Crystal, Space group, Case, Functional, Result
Ni7Pt2Al7, "R-3m, rhombohedral", -, PBE, bulk modulus K 169 GPa
Ra2NiRhO6, "Fm-3m, cubic", "double counting: following, kelvin: 600", "PBEsol+DMFT at 600 K, paramagnetic", "DMFT band gap in the paramagnetic phase 0.7 eV; max. long-lived local moment mz (DMFT, PM phase) 2.0 μ_B; maximum instantaneous local moment along a single axis (DMFT) 2.42 μ_B"
K2CoBr4, "P21/m, monoclinic", -, r²SCAN+U, calculated E_gap 3.24 eV
CsMgSb, "P4/nmm, tetragonal", -, r²SCAN+rVV10, heat of formation -0.76 eV atom⁻¹